We ran r2SCAN on hexagonal CoSn$_8$(10$\bar{1}$0) surface [P$\bar{6}$2m] (film thickness 20.8 Å) and found that its average distance from each atom to its closest neighbor is 2.826 angstrom, its slab thickness d between the centres of the outermost atoms is 18.73 angstrom and its shortest interatomic distance is 2.685 angstrom. When a neutral Al vacancy (site 2 of 2) in BeAl2Te4 [I-4] (35-atom cell, from the pure elements) is calculated with PET-OMat-S (machine-learned potential), the formation enthalpy is 2.37 eV. We ran r2SCAN+rVV10 on Mg substituting for Li in K5LiSb2 [R-3m] (1 in 4) (remark: doubtful) and found that its total magnetic moment per cell is 0.250 μB and its maximum spin magnetic moment on a single atom is 0.025 μB. When W$_\text{As}$ in rhombohedral BaMg$_2$As$_2$O$_8$ [R$\bar{3}$] (1 out of 8) is calculated with r2SCAN, the calculated maximum gap around the Fermi energy is 4.619 eV and the calculated energy separation between the highest filled and lowest empty states is 0.000 eV. When α-quartz SiO$_2$(0001) surface [P3$_2$21] (film thickness 7.3 Å) is calculated with PBEsol+D3(BJ), the E$_{vac}$ − E$_{CBM}$ is 4.68 eV. In the lab, SiO2 (amorphous) shows an electron affinity of 0.9 eV (300 K, approximate). We ran MACE-MPA-0 (machine-learned potential) on monoclinic ordered Cs$_{0.5}$Rb$_{0.5}$NaCuP [Pm] and found that its bulk elastic modulus is 20 GPa. When a slab model of the (10$\bar{1}$0) surface of PtAg$_5$ (thickness ≈ 13 Å, indexed as {11-20} in the underlying hexagonal cell, Cu substituted for the outermost Ag) is calculated with PBEsol, the DOS near E$_F$ (about ±0.2 eV) is 0.320 states/eV per atom. When Ru$_\text{In}$ in NaCl-type InSe (1 out of 16) is calculated with HSE06 (remark: doubtful), the substitution energy E$_{sub}$ is 0.29 eV. We ran rev-vdW-DF2 on Nb2W5 [R-3m] and found that its DOS near E$_F$ (about ±0.2 eV) is 0.416 states/eV per atom. When hexagonal AgF(10$\bar{1}$0) surface [P6$_3$/mmc] (film thickness 10.6 Å) is calculated with r2SCAN, the E$_{surf}$ is 0.45 J/m^2. When v$_\text{Si}^{0}$ in tetragonal HfTa$_2$Si$_2$ [P4/mbm] (40-atom supercell) is calculated with HSE06, the DOS near E$_F$ (about ±0.4 eV) is 0.238 states/eV per atom. We ran PBEsol+DMFT on hexagonal Mg$_2$MnNi$_3$ [P6$_3$/mmc] and found that its largest long-lived d-shell local moment in the paramagnetic state is 3.232 μB and its max. d-shell μ$_{inst}$ is 3.426 μB.